Simulation summary

| Formula | System | Method | Remark | Infrared band strength per cell for out-of-plane polarisation [km/mol] |
|---|---|---|---|---|
| amorphous SiO$_{2}$ with a surface OH density of 4.1 nm⁻² | band of the Si-O stretch of O bonded to Hf and Si (mixed with the Hf-O stretch of O bonded to Hf and Si; one mode per cell) at the reacting site before the step O-H* + O-HfI3* → (O)2HfI2* + HI (earlier: HfI4 binds at O-H and loses I as HI), computational cell 1.5 nm² in area | GGA-PBEsol | not checked against measurements; one small patch, and a learned potential made the glass | 340 |
| Si(001)-(2×1) slab with the remaining surface sites passivated by hydrogen | band of the rock of SiH3 bonded to Si (mixed with the motion of the slab's own bonds; 4 modes per cell) at the reacting site after the step Si2H6(g) → SiH3* + SiH3* (at the two atoms of one dimer (bare Si and bare Si)), computational cell 2.4 nm² in area | rev-vdW-DF2 | not checked against measurements; the product may have lower forms | 0.9 |